Relaxed structures from a DFT study of the gas-phase abstraction Ru(cod)(CO)3 + OH → Ru(cyclo[CH2CH2CHCHCH2CHCHCH])(CO)3 + H2O; cod: 1,5-cyclooctadiene

They can include metastable forms and fragments. Learned potentials proposed many of the starting structures.

The reactants' complex (11 C, 13 H, 4 O and 1 Ru atoms, doublet), relaxed in ωB97X-D3(BJ):
29
pbc="F F F"
Ru 1.536 0.662 0.034
C -0.849 0.819 1.276
H -0.409 1.555 1.956
C -1.192 1.254 0.041
H -0.991 2.307 -0.184
C -1.985 0.483 -0.994
H -2.531 1.21 -1.616
H -2.758 -0.103 -0.479
C -1.177 -0.431 -1.941
H -1.879 -1.117 -2.447
H -0.743 0.181 -2.747
C -0.062 -1.235 -1.313
H 0.794 -1.438 -1.965
C -0.042 -1.781 -0.083
H 0.859 -2.321 0.219
C -1.16 -1.732 0.93
H -2.13 -1.766 0.415
H -1.11 -2.648 1.539
C -1.088 -0.533 1.893
H -2.019 -0.486 2.488
H -0.26 -0.7 2.596
C 1.243 1.602 -1.582
O 1.098 2.189 -2.556
C 3.146 -0.098 -0.628
O 4.2 -0.439 -0.917
C 2.219 2.238 0.893
O 2.846 3.094 1.325
O 1.775 -0.414 1.749
H 2.667 -0.35 2.101
